Computed values

Calculations on Sc4ZrCd5 (P4/mmm) with rev-vdW-DF2 (remark: doubtful: it includes the strain energy of another functional's geometry) yield a formation energy of -0.27 eV per atom. Calculations on Ca₂ZnS₃ (P3̄m1) with DFT-PBEsol yield a lowest optical phonon at the zone centre (negative if imaginary) of 64.00 cm⁻¹, a mean electronic relative permittivity of 6.273, a long-wavelength refractive index (mean over directions) of 2.505 and a birefringence (extraordinary less ordinary index) of -0.044. Calculations on NbMo₂Mn₆Si₃ (C2/m) with DFT (r2SCAN) yield a calculated band gap of 0.00 eV. Calculations on RhCuAl₄ (C2/m) with hybrid DFT (HSE06) yield a density of states within about 0.2 eV of the Fermi level of 0.221 states/eV per atom. Calculations on COSe (R3m) ((101̄0) biaxial strain, ε = +1.5%) with r²SCAN+D3(BJ) (remark: without LO-TO splitting) yield a highest zone-center phonon of 2013 cm⁻¹. Calculations on C₈H₁₀N₂O₆ (P1) with DD-RSH-CAM yield a calculated smallest direct gap of 7.312 eV. With AM05, we obtain for Ti₂Co₃Ni₂Al₃ (P4mm) (at 8 GPa) a calculated band gap of 0.00 eV. With DFT-PBEsol, we obtain for BaZrPbO₅ (C2/c) ((100) biaxial strain, ε = -1%) a hole mass (harmonic mean over directions) of 0.682 m_e, an energy relative to the unstrained cell of 2.346 meV/atom and a mean in-plane stress, positive in tension of -1.982 GPa. Calculations on CBrN (R3m) with HSE06+D3 yield an electron effective mass of 0.82 electron masses. With vdW-DF-cx, we obtain for BaMn2In2 (I4/mmm) a volume of 25.0 Å³ per atom. With PET-MAD-S 1.6+D3(BJ) (machine-learned potential), we obtain for MgZnSe2 (P3m1) (+3% uniaxial strain along [0001]) an energy relative to the unstrained cell of 5.858 meV/atom and a uniaxial stress, positive in tension of 2.576 GPa. Calculations on C₂H₇NS (Cc) (at 3 GPa) with rVV10 yield a hole mass (harmonic mean over directions) of 1.242 m_e. Calculations on Cr3Pd (Pm-3n) with RPA@PBEsol (remark: doubtful: it includes the strain energy of another functional's geometry) yield a formation energy of 0.16 eV per atom. With SevenNet-0 (machine-learned potential), we obtain for AgIn₂Bi (R3m) a formation energy of 0.01 eV per atom. Calculations on Ti₂NbS₃Te₃ (P3m1) with SOGGA (remark: doubtful: it includes the strain energy of another functional's geometry) yield a formation energy of -0.91 eV per atom. Calculations on 3R-NbS2 (R3m) (+3% uniaxial strain along [11-20]) with r²SCAN+rVV10 (remark: doubtful: the average over energy may be far from the value at the Fermi level itself, and can even change the other way) yield a density of states within about 0.2 eV of the Fermi level of 0.910 states/eV per atom. With DFT (r2SCAN), we obtain for Zr5Tl (Cmmm) a volume of 22.9 Å³ per atom. As measured, UPdSb (P63/mmc) has a band gap of 0 eV (CaIn2 type, a metal, no gap). Calculations on UPdSb (P63/mmc) with DFT (r2SCAN) yield a calculated band gap of 0.00 eV. Calculations on Ca₄Zn₂N₂AsP (Pm) with DFT-PBEsol yield a volume of 18.7 Å³ per atom. With LAK, we obtain for LaYCN2O2 (P3m1) a volume of 15.6 Å³ per atom. Calculations on C2H10N2O5 (P21212) (at 2 GPa) with LAK yield a calculated smallest direct gap of 3.763 eV. With LAK, we obtain for Ta2NbB6 (R-3m) (remark: doubtful: it includes the strain energy of another functional's geometry) a formation energy of -0.67 eV per atom. Calculations on V3Cr3RhGa (R3) (on the lattice of V3Mo3RhGa) with MGGAC (remark: doubtful) yield a calculated band gap of 0.00 eV. With DFT-PBEsol, we obtain for ordered PtGe₀.₅Sn₀.₅ (Fdd2) a longitudinal speed of sound in a polycrystal of 3.990 km/s, a transverse speed of sound in a polycrystal of 1.799 km/s and an elastic Debye temperature of 228.9 K. Calculations on CdMg4O5 (I4/mmm) with DFT-PBEsol yield a calculated smallest direct gap of 2.810 eV. Calculations on ordered Hf₀.₇₅Ti₀.₂₅O₂ (Cmmm) with hybrid DFT (HSE06) yield a calculated band gap of 3.24 eV. Calculations on TaTi₂S₂Se₄ (Cm) with HSEsol yield a density of states within about 0.2 eV of the Fermi level of 0.342 states/eV per atom. With DFT (r2SCAN), we obtain for Y2C3 (I-43d) (-3% uniaxial strain along [110]) a volume of 13.9 Å³ per atom. Calculations on YCrNi₄ (F4̄3m) with DFT (r2SCAN) yield a volume of 13.7 Å³ per atom. Calculations on BaIn₄O₇ (Pmmn) with DFT (r2SCAN) yield a formation energy of -1.97 eV per atom. Calculations on AlNi₂Cu₅ (C2/m) with DFT (r2SCAN) yield a lattice constant a of 8.109 Å, a lattice constant b of 3.542 Å, a lattice constant c of 7.070 Å, a density of 8.401 g/cm³, a mean distance to the nearest neighbour of 2.488 Å and a β of the conventional cell of 115.9 °. Calculations on Ta2CrMn (Fm-3m) with DFT (r2SCAN) yield a bulk modulus of 243 GPa.